r²SCAN gives TaNbSe8 (P422) a cell parameter a of 5.961 Å and a c-axis length of 6.447 Å.